Calculated properties

crystal	symmetry	case	theory	remark	result
Ta3HgN	Cmcm, no. 63	-	DFT-PBEsol	-	incompressibility 221 GPa
Rh2Pt3	R-3m, no. 166	-	DFT-PBEsol	-	volume 14.4 Å^3/atom
TiPd2NiGe2	P-4m2, no. 115	at the lattice parameters of ZrPd2NiGe2	DFT (r2SCAN)	-	mean nearest-neighbour (NN) spacing 2.702 Å; mean Ti-site bond distance (CN = 12) 2.744 Å
Sn5Ge3O8	P4mm, no. 99	+1.5% equibiaxial strain in (001), other strain components zero	rev-vdW-DF2	-	hole eff. mass (directional harmonic avg.) 2.265 m0; energy difference ΔE with respect to the unstrained lattice 3.704 meV per atom; ⟨σ_∥⟩ (tension positive) 2.612 GPa
BaGa2SnO6	P4/mmm, no. 123	-	MACE-MPA-0 (machine-learned potential)	without LO-TO splitting	highest phonon wavenumber at q = 0 (without LO–TO splitting) 678 cm⁻¹
Ti4AlGa	Cmmm, no. 65	-	DFT-PBEsol	-	reflectance at 589 nm 58.24 %; n at 589 nm 3.292; imaginary refractive index (589 nm) 3.621; n at 193 nm 1.577; imaginary refractive index (193 nm) 2.518
Lu2CN2O2	P6_3/mmc, no. 194	-	hybrid DFT (HSE06)	doubtful: it includes the strain energy of another functional's geometry	formation energy from the elements -2.27 eV per atom
CsHg2P	I4_1/amd, no. 141	-	DFT-PBEsol	-	computed bandgap energy 0.00 eV
V2Pd2GeSi	Pmc21	-	PET-OMat-S (machine-learned potential)	-	incompressibility 144 GPa
Na4Li4HfZrO8	P-1, no. 2	-	DFT (r2SCAN)	doubtful	hole eff. mass (directional harmonic avg.) 1.462 m0
NiGaF5	Immm	-	PBEsol+DMFT	-	largest paramagnetic-state d-shell local moment at long times 1.945 μ_B; maximum instantaneous local moment of a d shell 1.959 μ_B
HfPdMn	I4mm, no. 107	-	DFT-PBEsol	not the ground state	electronic density of states near the Fermi level (within about 0.2 eV) 0.665 states/eV per atom; average v_F 3.882 10⁵ m/s; DOS spin polarization near E_F -2.75 %; Voigt–Reuss–Hill shear modulus 55.99 GPa; Hill-averaged Young's modulus 148.9 GPa; elastic stiffness c11 181.7 GPa
Ga4BNP4	R3m	-	MACE-MPA-0 (machine-learned potential)	without LO-TO splitting	highest phonon wavenumber at q = 0 (without LO–TO splitting) 503 cm⁻¹
ScInSi2O7	Imma, no. 74	ε_biax = -2% in the (001) plane	DFT (r2SCAN)	-	first-shell Si bond distance (max.) 1.787 Å; relative change in the (001) interplanar spacing 1.235 %
HfTiMo2O10	P-1, no. 2	+0.8% strain applied along the [001] axis	r2SCAN+rVV10	-	energy difference ΔE with respect to the unstrained lattice 0.748 meV per atom; σ_uniaxial (tensile > 0) 2.100 GPa
Y2Sn3Si2	C2/m, no. 12	-	hybrid DFT (HSE06)	-	incompressibility 61 GPa